crystal, system, functional, remark, ⁷⁵As hyperfine principal component A_1 (ordered by increasing magnitude) [MHz], ⁷⁵As hyperfine principal component A_2 (ordered by magnitude) [MHz], largest-magnitude principal value of the ⁷⁵As hyperfine tensor [MHz]
GaAs, "hydrogen–oxygen complex (H_i–O_As), charge +1, spin 1/2, about Cs symmetry, nucleus: As with 4 Ga at 2.45 Å, 6.09 Å from the atom with the most spin, mean of 2 alike", HSE, this charge is never the stable one; the isotropic part lacks core polarization; in a test radical the isotropic part was over 25% off the all-electron value, 27.7, 28.5, 46.0